substrate-free HfO2 film with a thickness of 5 cation layers, cut parallel to the (111) plane of the polar Pca21 crystal, 1 by 2 cell, polar axis c, positive face takes up 3 OH⁻ and negative face an equal number of H⁺ per 90 Å² cell; PBEsol on r2SCAN+rVV10 geometries (remark: not checked against measurements); energy of the parent bulk crystal relative to the bulk monoclinic (P21/c) phase 60.0 meV per cation
freestanding (100)-oriented tetragonal Hf0.5Zr0.5O2 (P42/nmc) thin film with a thickness of 8 cation layers, indices for lattice parameters 3.6, 3.6 and 5.2 Å, cation planes alternately Hf and Zr, 2×1 slab, pristine surfaces; one-shot HSE06 on r2SCAN+rVV10 orbitals and geometries (remark: not checked against measurements); energy of the parent bulk crystal relative to the bulk monoclinic (P21/c) phase 125.5 meV per cation
unsupported (111) nanosheet comprising 4 cationic layers of c-ZrO2 (Fm-3m), bare slab, symmetry preserved; r2SCAN on r2SCAN+rVV10 geometries (remark: not checked against measurements); energy of the parent bulk crystal relative to the bulk monoclinic (P21/c) phase 167.6 meV per cation